## Hf5Mn4Ga (space group P4/mmm)
BLYP results
density of states within about 0.2 eV of the Fermi level: 1.003 states/eV per atom
spin polarisation near the Fermi level: -58.84 %
largest spin moment on one atom: 1.290 μB

## CrBaSeO6 (space group C2, No. 5)
PBEsol results
largest spin moment on one atom: 1.804 μB

## Ta2ZrHfSi2(100) (space group I4mm, No. 107), 9.5 Å slab
r2SCAN results
calculated band gap: 0.0 eV

## BaPd2Ga (space group P63/mmc)
r2SCAN+SOC results
density of states within about 0.2 eV of the Fermi level: 0.453 states/eV per atom